Computed values

When a Sc dopant on a Hf site in full-Heusler HfNi2Sn (1 in 8) is calculated with r2SCAN+SOC, the density of states within about 0.4 eV of the Fermi level is 0.512 states/eV per atom.